Calculations on thermal ALD of CoSi2 on Si-terminated CoSi2(111) from CoCp(CO)2, then SiH4 (doses: 10 Pa for 2 s then 100 Pa for 10 s, with 5 s purges) with a mean-field microkinetic model on r²SCAN+rVV10//rev-vdW-DF2 (worse than guessing on published processes) (remark: this model missed its lab check; growth from the precursor alone may be false; the model has no sink for the precursor's carbon, so any that stays limits growth; no growth of CoSi2, with solid SiC favoured; that may be false, as this functional puts deposition too far uphill) yield a net Co GPC at 100 °C of 0.00 atoms/nm², a net Si GPC at 100 °C of 0.00 atoms/nm², a net Co GPC at 200 °C of 0.00 atoms/nm², a net Si GPC at 200 °C of 0.00 atoms/nm², a net Co GPC at 300 °C of 0.00 atoms/nm² and a net Si GPC at 300 °C of 0.00 atoms/nm².

With a mean-field microkinetic model on RPBE//rev-vdW-DF2 (worse than guessing on published processes), we obtain for thermal ALD of CoSi on Co/Si-terminated CoSi(100) from Co(acac)3, then SiH4 (doses: 10 Pa for 2 s then 100 Pa for 10 s, with 5 s purges, acac: acetylacetonate) (remark: this model missed its lab check; the model has no sink for the precursor's carbon, so any that stays limits growth; no growth of CoSi; that may be false, as this functional puts deposition too far uphill) a net Co GPC at 400 °C of 0.00 atoms/nm² and a net Si GPC at 400 °C of 0.00 atoms/nm².